- an extra Co atom in amorphous Hf2Si2O5N2, charge 0, mean over cells: r2SCAN+rVV10 on r2SCAN geometries (remark: not checked against measurements; a learned potential made the glass) barrier for 10 Å migration out of its deepest site 1.82 eV